First-principles data

Dichlorobis(cyclopentadienyl)hafnium adsorbed on a full inhibitor layer of aniline (bound by aniline → C6H6N* + ½ H2; 1.9 per nm²) on clean ruthenium (0001) surface (1.57 nm² periodic slab model) was studied in transition-state theory on r2SCAN+rVV10 (remark: not checked against measurements; with estimated vibrations), where its Arrhenius E_a for molecular desorption at 250 °C equals 1.14 eV, its log10 of the pre-exponential factor for molecular desorption in s⁻¹ at 250 °C equals 18.6, its log10(k_des/s⁻¹) for molecular desorption at 150 °C equals 5.0, its log10(k_des/s⁻¹) for molecular desorption at 250 °C equals 7.6 and its log10(k_des/s⁻¹) for molecular desorption at 350 °C equals 9.3.

MoCl5 adsorbed on a full inhibitor layer of HCOOH (bound by HCOOH + OH* → CHO2* + H2O; 4.5 per nm²) on amorphous Al2O3 with 7.2 OH per nm² (1.11 nm² cell) was studied in transition-state theory on rev-vdW-DF2//r2SCAN+rVV10 (remark: not checked against measurements; one patch of a glass that a learned potential made; the slab has a lower form; with estimated vibrations), where its Arrhenius E_a for molecular desorption at 400 °C equals 1.15 eV, its log10(k_des/s⁻¹) for molecular desorption at 250 °C equals 7.3, its log10(k_des/s⁻¹) for molecular desorption at 400 °C equals 9.9 and its log10(k_des/s⁻¹) for molecular desorption at 550 °C equals 11.4.

Mo(CO)6 adsorbed on a full inhibitor layer of (dimethylamino)trimethylsilane (bound by SiMe3(NMe2) + H* → SiC3H9* + C2H7N; 2.8 per nm²) on amorphous SiO2 with 4.1 OH per nm² (1.45 nm² cell) was studied in transition-state theory on ωB97M-V//r2SCAN+rVV10 (remark: not checked against measurements; one patch of a glass that a learned potential made; the slab has a lower form; with estimated vibrations), where its Arrhenius E_a for molecular desorption at 250 °C equals 0.48 eV, its log10(k_des/s⁻¹) for molecular desorption at 150 °C equals 10.6, its log10(k_des/s⁻¹) for molecular desorption at 250 °C equals 11.8 and its log10(k_des/s⁻¹) for molecular desorption at 350 °C equals 12.5.

HfCl4 adsorbed on a full inhibitor layer of butanoic acid (bound by nPrCOOH + NH2* → C4H7O2* + NH3; 4.3 per nm²), less one molecule per cell, on a-Si₃N₄ with 4.3 NH₂/nm² and 4.3 NH/nm² (1.16 nm² periodic slab model) was studied in transition-state theory on HSE06-D3(BJ)//r2SCAN+rVV10 (remark: not checked against measurements; one patch of a glass that a learned potential made; the slab has a lower form; with estimated vibrations), where its Arrhenius E_a for molecular desorption at 250 °C equals 1.63 eV, its log10(k_des/s⁻¹) for molecular desorption at 150 °C equals -1.6, its log10(k_des/s⁻¹) for molecular desorption at 250 °C equals 2.2 and its log10(k_des/s⁻¹) for molecular desorption at 350 °C equals 4.7.

Within transition-state theory on r2SCAN+rVV10, p-toluidine adsorbed on pristine TiN(100) (1.16 nm² periodic slab model) (remark: not checked against measurements) is found to have an Arrhenius E_a for molecular desorption at 250 °C of 1.43 eV, a log10 of the pre-exponential factor for molecular desorption in s⁻¹ at 250 °C of 18.4, a log10(k_des/s⁻¹) for molecular desorption at 150 °C of 1.4, a log10(k_des/s⁻¹) for molecular desorption at 250 °C of 4.6, a log10(k_des/s⁻¹) for molecular desorption at 350 °C of 6.8 and a log10(k_des/s⁻¹) for molecular desorption at 450 °C of 8.4.

Within transition-state theory on rev-vdW-DF2//r2SCAN+rVV10, MoOCl4 adsorbed on surface-chlorinated (1̄11)-oriented monoclinic HfO₂ carrying 2.3 terminally bound and 6.9 bridge-bonded Cl per nm² (1.31 nm² periodic slab model) (remark: not checked against measurements; includes the strain of a crowded layer) is found to have an Arrhenius E_a for molecular desorption at 250 °C of 0.41 eV, a log10(k_des/s⁻¹) for molecular desorption at 150 °C of 12.0 and a log10(k_des/s⁻¹) for molecular desorption at 250 °C of 12.9.

Tetrakis(dimethylamido)hafnium adsorbed on a full inhibitor layer of butyl(dimethylamino)dimethylsilane (bound by SiMe2(nBu)(NMe2) → SiC8H20N* + ½ H2; 2.0 per nm²) on bare W(110) (1.48 nm² cell) was studied in transition-state theory on rev-vdW-DF2//r2SCAN+rVV10 (remark: not checked against measurements; with estimated vibrations), where its Arrhenius E_a for molecular desorption at 250 °C equals 0.70 eV, its log10(k_des/s⁻¹) for molecular desorption at 150 °C equals 10.7 and its log10(k_des/s⁻¹) for molecular desorption at 250 °C equals 12.4.

Within transition-state theory on r2SCAN+rVV10, diethylzinc adsorbed on a full inhibitor layer of aniline (bound by aniline → C6H6N* + ½ H2; 2.6 per nm²) on clean molybdenum (110) surface (1.54 nm² periodic slab model) (remark: not checked against measurements; with estimated vibrations) is found to have an Arrhenius E_a for molecular desorption at 250 °C of 0.54 eV, a log10 of the pre-exponential factor for molecular desorption in s⁻¹ at 250 °C of 17.0, a log10(k_des/s⁻¹) for molecular desorption at 150 °C of 10.6, a log10(k_des/s⁻¹) for molecular desorption at 250 °C of 11.8 and a log10(k_des/s⁻¹) for molecular desorption at 350 °C of 12.6.